DFT results

With GGA-PBEsol, we obtain for orthorhombic Sr3Mg3N2Sb2 (Fmmm, #69) a bulk modulus K of 62 GPa.
With HSE, we obtain for LiZnGe (F-43m) a bulk modulus K of 46 GPa.
With GGA-PBEsol, we obtain for monoclinic RbK2InCl4 (P2/m, #10) a bulk modulus K of 19 GPa.
With MACE-MPA-0 (machine-learned potential), we obtain for hexagonal ZrCu2Ge (P6_3/mmc, #194) a bulk modulus K of 140 GPa.